Calculations on a neutral Se interstitial in CdZn7SeTe7 (P1) (32-atom cell) with GW (G₀W₀@PBE) yield a calculated max. energy gap near E_F of 1.318 eV and a calculated HOMO-LUMO gap of 1.318 eV. With r²SCAN, we obtain for Sb substituting for Te (site 7 of 8) in Hg10SSeTe8 (P1) (1 in 16) (remark: doubtful: the moment doesn't fit the electron count, so bands are partly filled on this k-mesh) a total magnetization of the cell of 0.613 μ_B and a largest on-site spin moment of 0.099 μ_B. Calculations on CuAg3Hg2Sn2S4Se4 (P1) with LDA (remark: doubtful: it includes the strain energy of another functional's geometry) yield a ΔE_f of -0.24 eV atom⁻¹. Calculations on ScAu5(0 1 0) (C2/m) (8.1 Å film) with MS1 yield a calculated band gap E_g of 0.00 eV. With PET-OMat-S (machine-learned potential), we obtain for ordered In2BiSe0.25S0.75 (C222) (remark: doubtful: the cell and its end members may not have kept one structure) a ΔH_mix relative to In2BiSe (I41/amd) and In2BiS (I41/amd) of 1.458 meV per atom. With vdW-DF-cx, we obtain for a hafnium substitutional on calcium (next to 12 Al, 3 Ba and 1 Ca) in ordered Ba0.25Ca0.75Al2 (P3m1) (1 in 9) a mean density of states in a window of roughly ±0.4 eV centred on E_F of 0.501 states/eV per atom. With HISS, we obtain for the (001) surface of Y2AgSe (Cmcm) (8.3 Å film) a calculated band gap E_g of 0.00 eV. With GGA-PBEsol, we obtain for a slab cut parallel to the (11-20) plane of RhCo3Pt (about 8 Å thick, with Cu for the outermost Rh) a mean density of states in a window of roughly ±0.2 eV centred on E_F of 1.182 states/eV per atom, a spin polarisation near the Fermi level of -46.23 % and a largest on-site spin moment of 1.970 μ_B. Calculations on a neutral sulfur-site vacancy (next to 1 Hf and 2 V) in a sheet of Hf2VS4Te2 (27-atom cell) with r²SCAN yield a mean density of states in a window of roughly ±0.4 eV centred on E_F of 0.221 states/eV per atom, a spin polarisation near the Fermi level of 61.52 %, a total magnetization of the cell of 6.353 μ_B and a largest on-site spin moment of 1.952 μ_B. Calculations on PdNiCu2(10-10) (R-3m) (6.0 Å film) with HISS yield a calculated band gap E_g of 0.00 eV. With DD-RSH-CAM, we obtain for a mercury substitutional on silver (site 1 of 2) in Fr2Ag2HfSe4 (C2) (1 in 8) a calculated max. energy gap near E_F of 1.481 eV, a calculated HOMO-LUMO gap of 0.915 eV, a total magnetization of the cell of 1 μ_B and a largest on-site spin moment of 0.232 μ_B. With SCAN+rVV10, we obtain for a neutral sulfur-site vacancy (next to 2 Cd and 4 Pb) in Pb6CdSnS8 (P2/m) (32-atom cell) a calculated max. energy gap near E_F of 0.317 eV and a calculated HOMO-LUMO gap of 0.317 eV. Calculations on a neutral native gallium interstitial in In2Ga5As6Sb (Cm) (42-atom cell, from the pure elements) with MACE-MPA-0+D3(BJ) (machine-learned potential) yield a formation enthalpy of 1.45 eV. Calculations on a cadmium substitutional on aluminum (site 4 of 5) in GaAl5P3Sb3 (Pm) (1 in 20) with r²SCAN yield a calculated max. energy gap near E_F of 0.791 eV and a calculated HOMO-LUMO gap of 0.000 eV. Calculations on a silver substitutional on copper (site 2 of 3) in γ-CuMoO4 (1 in 6) with r²SCAN yield a cell length a of 6.336 Å, a cell length b of 8.073 Å, a c lattice constant of 9.854 Å, an average bond length at the dopant site (5 nearest neighbors) of 2.143 Å and a ΔV_atom/V_atom of 2.908 %. With r²SCAN, we obtain for a neutral mercury-site vacancy (site 2 of 3) in wattersite (CrHg5O6) (24-atom cell, from the pure elements) a formation enthalpy of 1.54 eV.